DFT results

| crystal | space group | method | result |
|---|---|---|---|
| Ta2SiP3 | P-4m2 | MACE-MPA-0 (machine-learned potential) | elastic constant C44 78.44 GPa; Poisson's ratio (Hill average) 0.281; longitudinal speed of sound in a polycrystal 5.437 km/s; transverse speed of sound in a polycrystal 2.999 km/s; elastic Debye temperature 406.4 K |
| LaCu2Sn3 | P6/mmm | MACE-MPA-0 (machine-learned potential) | elastic constant C44 7.46 GPa; Poisson's ratio (Hill average) 0.402 |
| Cu2Si | P-62m | MACE-MPA-0 (machine-learned potential) | elastic constant C44 21.32 GPa; Poisson's ratio (Hill average) 0.380; longitudinal speed of sound in a polycrystal 4.869 km/s; transverse speed of sound in a polycrystal 2.142 km/s; elastic Debye temperature 311.7 K |
| TaNb2Au3 | P4/mmm | MACE-MPA-0 (machine-learned potential) | elastic constant C44 108.6 GPa; Poisson's ratio (Hill average) 0.348; longitudinal speed of sound in a polycrystal 4.455 km/s; transverse speed of sound in a polycrystal 2.151 km/s; elastic Debye temperature 276.9 K |
| BaSrAuAs | F-43m | LDA | elastic constant C44 22.11 GPa; Poisson's ratio (Hill average) 0.277; longitudinal speed of sound in a polycrystal 3.364 km/s; transverse speed of sound in a polycrystal 1.870 km/s; elastic Debye temperature 205.2 K |
| Ti4Ga3 | P6/mmm | PET-MAD-S 1.6 (machine-learned potential) | elastic constant C44 99.89 GPa; Poisson's ratio (Hill average) 0.184; longitudinal speed of sound in a polycrystal 6.045 km/s; transverse speed of sound in a polycrystal 3.761 km/s; elastic Debye temperature 494.8 K |
| Na2PbCdCl6 | R3 | SevenNet-l3i5 (machine-learned potential) | elastic constant C44 10.37 GPa; Poisson's ratio (Hill average) 0.330; longitudinal speed of sound in a polycrystal 3.155 km/s; transverse speed of sound in a polycrystal 1.588 km/s; elastic Debye temperature 175.0 K |
| Ge9C | R3m | SevenNet-l3i5 (machine-learned potential) | elastic constant C44 26.28 GPa; Poisson's ratio (Hill average) 0.329; Vickers hardness (empirical estimate) 3.855 GPa; longitudinal speed of sound in a polycrystal 4.407 km/s; transverse speed of sound in a polycrystal 2.223 km/s; elastic Debye temperature 267.3 K |
| HgZn3Se2Te2 | P3m1 | GGA-PBEsol | elastic constant C44 17.15 GPa; Poisson's ratio (Hill average) 0.328; longitudinal speed of sound in a polycrystal 3.526 km/s; transverse speed of sound in a polycrystal 1.784 km/s; elastic Debye temperature 199.3 K |
| Ta2W7 | P-3m1 | EAM (force field) | elastic constant C44 128.8 GPa; Poisson's ratio (Hill average) 0.295; longitudinal speed of sound in a polycrystal 4.956 km/s; transverse speed of sound in a polycrystal 2.674 km/s; elastic Debye temperature 351.0 K |
| FrPb2F5 | I4/mmm | HSE | elastic constant C44 -1.03 GPa |
| CsRb4AgO2Te | P4/mmm | MACE-MPA-0 (machine-learned potential) | elastic constant C44 5.65 GPa; highest zone-centre vibration of the computed cell 509.6 cm⁻¹; energy of mixing from Cs5AgO2Te and Rb5AgO2Te in the P4/mmm structure -0.290 meV/atom; Poisson's ratio (Hill average) 0.299; longitudinal speed of sound in a polycrystal 2.809 km/s; transverse speed of sound in a polycrystal 1.505 km/s |
| GaB2As2Sb | I-4m2 | PET-OMAD-S (machine-learned potential) | elastic constant C44 73.03 GPa; Poisson's ratio (Hill average) 0.237; Vickers hardness (empirical estimate) 9.032 GPa; longitudinal speed of sound in a polycrystal 5.553 km/s; transverse speed of sound in a polycrystal 3.258 km/s; elastic Debye temperature 411.6 K |
| FePd2Cu | P4/mmm | MACE-MPA-0 (machine-learned potential) | elastic constant C44 90.68 GPa; Poisson's ratio (Hill average) 0.335; longitudinal speed of sound in a polycrystal 4.897 km/s; transverse speed of sound in a polycrystal 2.440 km/s; elastic Debye temperature 339.0 K |
| Au3VSe4 | P-43m | WC | elastic constant C44 12.14 GPa; Poisson's ratio (Hill average) 0.313; longitudinal speed of sound in a polycrystal 2.691 km/s; transverse speed of sound in a polycrystal 1.405 km/s; elastic Debye temperature 156.4 K |
| ScV2Al4 | I4/mmm | SevenNet-0 (machine-learned potential) | elastic constant C44 31.53 GPa; Poisson's ratio (Hill average) 0.354; longitudinal speed of sound in a polycrystal 6.829 km/s; transverse speed of sound in a polycrystal 3.245 km/s; elastic Debye temperature 429.1 K |